At the ωB97M-V//ωB97X-D3(BJ) level, the gas-phase dissociative ionization e⁻ + W(OMe)4 → W(OMe)3⁺ + OCH3 + 2 e⁻ (remark: not checked against measurements) shows a thermochemical threshold energy at 0 K of 9.47 eV. According to r²SCAN, Cl on O's site in amorphous In-Ga-Zn oxide (In:Ga:Zn = 2:1:1) (charge +1, as a chloride ion, with Cl bonded to Ga at 2.33 Å, Zn at 2.50 Å, In at 2.50 Å) (remark: a learned potential made the glass) has a highest harmonic wavenumber of the defect's atoms, with the host held of 290 cm-1 and a Bader charge of that Cl of -0.64 e. At the PBEsol on HSE06 geometries level, a Cu dopant on a Zr site (CuZr) in monoclinic zirconium dioxide [#14] (charge +1, spin 1, about C1 symmetry, nucleus: Zr with 7 O at 2.04 to 2.36 Å, 2.36 Å from the atom with the most spin) (remark: not checked against measurements; a lower, rearranged state exists) shows a quadrupole coupling eQVzz/h of ⁹¹Zr of -30.5 MHz. According to HSE06 (relaxed in HSE06), oxygen vacancy in amorphous gallium–zinc oxide (Ga:Zn atomic ratio 1:2) (mean value over the sites) (remark: a learned potential made the glass; not checked against measurements) has a lowest single-hop barrier (charge +2, the vacancy moves) of 0.76 eV. According to r²SCAN, Ni_Si-V_Si pair in nickel disilicide [#225] (remark: this method missed its lab check on diffusion in compounds; which defect holds an off-stoichiometry is unsure) has an activation energy of diffusion, formation plus migration (stoichiometric crystal at 300 °C) of 3.68 eV. According to binary-encounter-Bethe (BEB) theory on Hartree-Fock orbitals with an ωB97M-V threshold, gaseous RhMeF2 (name: difluoro(methyl)rhodium) (remark: not checked against measurements; Hartree-Fock's electronic state may differ from DFT's) has an electron-impact ionization rate coefficient (Maxwellian electrons, kT = 2 eV) of 8.6e-17 m³/s, an electron-impact ionization rate coefficient (Maxwellian electrons, kT = 3 eV) of 8.5e-16 m³/s, an electron-impact ionization rate coefficient (Maxwellian electrons, kT = 5 eV) of 7e-15 m³/s and an electron-impact ionization rate coefficient (Maxwellian electrons, kT = 10 eV) of 4.6e-14 m³/s. According to RPBE//rev-vdW-DF2, the loss of one H atom from adsorbed C₂H₄ to the Mo(321) surface, leaving CH₂CH* and H* has an activation barrier from the adsorbed reactant of 0.61 eV and an energy of the transition state relative to the gas-phase reactant of -0.18 eV. At the HSE06 ΔSCF on r2SCAN+rVV10 geometries level, a C atom (bonded to 3 H and C) of intact adsorbed SiMe3(OEt) on amorphous Al₂O₃ with 7.2 OH groups/nm² (adsorbed at a surface density of 0.90 × 10¹⁴ per cm²) (remark: not checked against measurements; one small patch, and a learned potential made the glass; the surface is metastable, as it has a lower form) shows a core-level C 1s binding-energy shift (relative to C bonded to 3 H and C in gaseous SiMe3(OEt)) of 0.02 eV. According to B3LYP-D4/C-PCM, the aqueous cleavage of the In-N bond of [In(OH)3-NH2]⁻ (a cluster model of InN in an alkali) by H2O2 (keeping its O-O bond) (plus 3 explicit H2O, etchant conc. 1 M, route beginning with attachment of the incoming group to the metal) (remark: this method missed its lab check; the metal has fewer neighbors than in many solids, so may react far more easily than its film; the metal may hold too few waters; ωB97M-V's barriers on metals are below measured ones) has a Gibbs energy rise at 25 °C (between the two points that set ωB97M-V's barrier) of 34.8 kJ/mol. At the r2SCAN on r2SCAN+rVV10 geometries level, the reaction Si-N + HBr → Si-Br + H-N of one molecule with one Si-N bond in Si₃₆N₂₂C₂₈H₅₄ model of a-SiCN:H at 39 at% H (for one typical Si–N bond of length 1.77 Å, Si bound to 3 N and 1 C, departing N bound to 3 Si, Si–N–Si angles of 118° and 122° to this bond) (remark: barely checked against measurements; the glass is a bond-switching model; probably about 0.2 eV too low, to judge by coupled cluster on molecules; the highest of 2 saddles) shows a transition-state energy (relative to the free gas and the empty glass) of 0.45 eV. According to transition-state theory on ωB97M-V//r2SCAN+rVV10, (2,4-dimethylpentadienyl)(ethylcyclopentadienyl)ruthenium adsorbed on a full inhibitor layer of trimethoxy(propyl)silane (bound by Si(nPr)(OMe)3 + H* → SiC5H13O2* + CH4O; 2.8 per nm²) on amorphous SiO₂ with 4.1 OH/nm² (1.45 nm² periodic slab model) (remark: not checked against measurements; one patch of a glass that a learned potential made; the slab has a lower form; with estimated vibrations) has a log10 of the rate constant of molecular desorption in s⁻¹ (150 °C) of 11.3 and a log10 of the rate constant of molecular desorption in s⁻¹ (250 °C) of 12.8. According to r2SCAN+rVV10, one copper atom on free-standing monolayer 1H-MoTe₂ with oxygen in place of one tellurium of the upper face (adsorbed from above) has a Bader charge of Cu of 0.38 e, a Hirshfeld moment of Cu of 0.15 μB, a net spin moment of 1 μB, a shortest Cu-O distance of 1.98 Å, a shortest Cu-Te distance of 2.55 Å and a shortest Cu-Mo distance of 2.61 Å.